Computed values

amorphous SiO2 surface with an OH density of 4.1 nm⁻², reaction O-H* + Hf(NMe2)4 → O-Hf(NMe2)3* + HNMe2 (Hf(NMe2)4 = tetrakis(dimethylamido)hafnium) at a full inhibitor layer of methanesulfonic acid (bound by MeSO3H + OH* → CH3SO3* + H2O; 3.4 per nm²), 1.45 nm² supercell / HSE06-D3(BJ)//r2SCAN+rVV10 (remark: not checked against measurements; from a constrained structure, not a true saddle; one patch of a glass that a learned potential made; the slab has a lower form) / transition-state energy (relative to the separated reactants): 0.98 eV / activation barrier (from the adsorbed state): 1.86 eV